Simulation summary

When the NiAl(110) surface carrying 13.0 adsorbed sulfur atoms per nm², with no adsorbates beforehand (0.92 nm² cell) is calculated with r2SCAN+rVV10 (remark: a rebuilt layer, which a real surface needn't reach; from a provisional projection), the mean S-Ni ICOHP (added S bonded to 2 Al and 3 Ni, with at least one of those over 0.6 Å above it) is -1.85 eV, the mean S-Ni bond order ICOBI (added S bonded to 2 Al and 3 Ni, with at least one of those over 0.6 Å above it) is 0.24, the mean S-Al ICOHP (added S bonded to 2 Al and 3 Ni, with at least one of those over 0.6 Å above it) is -3.81 eV and the mean S-Al bond order ICOBI (added S bonded to 2 Al and 3 Ni, with at least one of those over 0.6 Å above it) is 0.50.